DFT results

- Y₂Pd₃ZnSi₄ (space group #115), iron replacing palladium (5-fold site), 1-in-12 replacement: DFT (r2SCAN) electronic density of states near the Fermi level (within about 0.4 eV) 0.329 states/eV per atom
- Ru₆NiCu₂Al₅ (space group #99), iron replacing ruthenium (site 3 of 6), dopant: Fe, 8.33%: DFT-PBEsol electronic density of states near the Fermi level (within about 0.4 eV) 0.946 states/eV per atom, DOS spin polarization near E_F -6.35 %, total magnetization of the cell 1.942 μB, maximum spin magnetic moment on a single atom 1.168 μB
- Sc₃Hf₄Zr₄ (space group #2), neutral scandium monovacancy (next to 5 Hf, 2 Sc and 5 Zr), calculated in a cell of 44 atoms: SG4 electronic density of states near the Fermi level (within about 0.4 eV) 1.396 states/eV per atom
- Sc6As3SeS2 (space group C2/m), neutral Sc vacancy (next to 3 As and 3 S), 36-atom cell: DFT-PBEsol electronic density of states near the Fermi level (within about 0.4 eV) 0.309 states/eV per atom
- FeRhPdZn (space group #216), neutral rhodium monovacancy, calculated in a cell of 32 atoms: DFT-PBEsol electronic density of states near the Fermi level (within about 0.4 eV) 0.780 states/eV per atom, DOS spin polarization near E_F -68.69 %, total magnetization of the cell 31.08 μB, maximum spin magnetic moment on a single atom 3.232 μB
- Y3Ni2Zn (space group P4/mmm): hybrid DFT (HSE06) electronic density of states near the Fermi level (within about 0.4 eV) 0.514 states/eV per atom
- V₃S₄ (space group #176): optB88-vdW electronic density of states near the Fermi level (within about 0.4 eV) 0.582 states/eV per atom
- HfFeB₄ (space group #65), sulfur replacing boron (site 2 of 3), 1-in-16 replacement: r²SCAN+SOC electronic density of states near the Fermi level (within about 0.4 eV) 0.350 states/eV per atom